DFT results

- CdF6Mo (R-3), -0.8% biaxial strain in the (0001) plane: HSE (remark: doubtful: it relaxed to a cell whose proportions differ from the given one's by over 8%) volume 16.5 Å³ per atom
- Fe5Pt3 (I-4m2): MACE-MPA-0 (machine-learned potential) (remark: without LO-TO splitting) highest zone-center phonon 214 cm⁻¹